crystal	space group	system	theory	remark	result
ferroelectric orthorhombic HfO2	-	La_Hf–F_O complex	HSE	the host may rearrange around F_O–La_Hf(+2)	trap level Et − Ev (2+/+) 0.46 eV; trap depth Ec − Et (2+/+) 5.63 eV
InGaZnO4	P2/m, No. 10	F_i–W_In complex, chemically ordered alloy	HSE	-	trap level Et − Ev (2+/+) 2.31 eV; trap depth Ec − Et (2+/+) 0.67 eV
lithium niobate-type ZnGeO3	-	Li_Zn	r2SCAN with HSE06 band edges	further charges may be stable	trap level Et − Ev (0/-) 0.68 eV; trap depth Ec − Et (0/-) 3.00 eV
YSc3O6	Ia-3	Sc vacancy	r2SCAN with HSE06 band edges	-	trap level Et − Ev (3+/2+) 0.14 eV; trap depth Ec − Et (3+/2+) 5.27 eV; trap level Et − Ev (2+/0) 0.87 eV; trap depth Ec − Et (2+/0) 4.54 eV; trap level Et − Ev (2-/3-) 1.75 eV; trap depth Ec − Et (2-/3-) 3.66 eV
BaMg2Bi2	P-3m1, No. 164	H_i	DD-RSH-CAM	-	trap level Et − Ev (+/-) 0.24 eV; trap depth Ec − Et (+/-) 0.99 eV
Hg2CdS3	Cc, No. 9	V_S, 4a site at (0.37, 0.42, 0.12)	DD-RSH-CAM	further charges may be stable	trap level Et − Ev (2+/0) 1.16 eV; trap depth Ec − Et (2+/0) 0.02 eV
pseudowollastonite-type BaGeO3	-	As_Ge, 8f site at (0.12, 0.46, 0.25)	HSE	-	trap level Et − Ev (+/-) 3.79 eV; trap depth Ec − Et (+/-) 1.63 eV
ordered BeGe0.5Si0.5P2	I-4, No. 82	V_Ge	HSE	further charges may be stable	trap level Et − Ev (2+/+) 0.29 eV; trap depth Ec − Et (2+/+) 1.29 eV; trap level Et − Ev (+/0) 0.79 eV; trap depth Ec − Et (+/0) 0.79 eV
PrHo3S6	P21/m, No. 11	Mn_Ho, Wyckoff 2e, x = 0.16, y = 0.25, z = 0.59	r2SCAN with HSE06 band edges	4f levels left out	trap level Et − Ev (+/0) 0.47 eV; trap depth Ec − Et (+/0) 1.31 eV; trap level Et − Ev (0/-) 0.63 eV; trap depth Ec − Et (0/-) 1.16 eV
ZnBeSe2	I-42d, No. 122	F_Se	HSE	-	trap level Et − Ev (+/-) 2.10 eV; trap depth Ec − Et (+/-) 1.51 eV
Cu3VTe3S	R3m, No. 160	Vac_Cu	r2SCAN with HSE06 band edges	-	trap level Et − Ev (0/-) 0.06 eV; trap depth Ec − Et (0/-) 0.99 eV
β-CaSiO3	P-1, No. 2	N_O, Wyckoff position 2i (0.27, 0.32, 0.28)	HSE	-	trap level Et − Ev (2+/+) 0.63 eV; trap depth Ec − Et (2+/+) 6.03 eV; trap level Et − Ev (+/0) 1.42 eV; trap depth Ec − Et (+/0) 5.24 eV; trap level Et − Ev (0/-) 2.78 eV; trap depth Ec − Et (0/-) 3.88 eV
SrSiN2	P21/c, No. 14	Sr_i	HSE	further charges may be stable	trap level Et − Ev (2+/+) 3.10 eV; trap depth Ec − Et (2+/+) 0.97 eV; trap level Et − Ev (+/0) 3.63 eV; trap depth Ec − Et (+/0) 0.45 eV
alpha-Al2O3	R-3c, No. 167	La_Al–La_Al complex	HSE	-	trap level Et − Ev (2+/+) 0.53 eV; trap depth Ec − Et (2+/+) 7.58 eV; trap level Et − Ev (+/0) 1.07 eV; trap depth Ec − Et (+/0) 7.04 eV; trap level Et − Ev (0/-) 8.04 eV; trap depth Ec − Et (0/-) 0.07 eV
ordered Ba0.25Sr0.75O	Cmmm, No. 65	V_Ba	HSE	further charges may be stable	trap level Et − Ev (-/2-) 0.67 eV; trap depth Ec − Et (-/2-) 3.50 eV
Ba13Sn8Si6As22	I-42m	As vacancy, site 8i at 0.17 0.17 0.97	DD-RSH-CAM	further charges may be stable	trap level Et − Ev (+/-) 0.89 eV; trap depth Ec − Et (+/-) 0.28 eV
YMgAlSe4	Imma, No. 74	Zr_Y	DD-RSH-CAM	-	trap level Et − Ev (+/0) 1.60 eV; trap depth Ec − Et (+/0) 0.15 eV
ScAl3C3	P63/mmc, No. 194	Al_i	r2SCAN with HSE06 band edges	further charges may be stable	trap level Et − Ev (3+/2+) 0.73 eV; trap depth Ec − Et (3+/2+) 0.02 eV; trap level Et − Ev (2+/+) 0.74 eV; trap depth Ec − Et (2+/+) 0.01 eV; trap level Et − Ev (+/0) 0.74 eV; trap depth Ec − Et (+/0) 0.00 eV
RbNaS	P4/nmm, No. 129	Mg_Na	HSE	further charges may be stable	trap level Et − Ev (+/0) 3.39 eV; trap depth Ec − Et (+/0) 0.08 eV
hexagonal GaN	-	Be_Ga–B_Ga complex	r²SCAN	-	trap level Et − Ev (0/-) 0.41 eV
monoclinic ZrO2	P21/c	Ga on Zr's site next to Y on Zr's site	PBE0	the host may rearrange around Ga_Zr–Y_Zr(0)	trap level Et − Ev (0/2-) 1.83 eV
ZnSiAsP	Cc, No. 9	V_Si	HSE	-	trap level Et − Ev (3-/4-) 1.76 eV; trap depth Ec − Et (3-/4-) 0.05 eV
zinc blende ZnS	-	V_Zn–V_S complex	HSE	the host may rearrange around v_S–v_Zn(+2)	trap level Et − Ev (2+/0) 0.30 eV; trap depth Ec − Et (2+/0) 3.08 eV
Sr2TaN3	C2/c, No. 15	S_N, 8f site at (0.17, 0.34, 0.37)	HSE	-	trap level Et − Ev (+/0) 2.54 eV; trap depth Ec − Et (+/0) 0.98 eV; trap level Et − Ev (0/-) 2.93 eV; trap depth Ec − Et (0/-) 0.58 eV; trap level Et − Ev (-/2-) 3.35 eV; trap depth Ec − Et (-/2-) 0.16 eV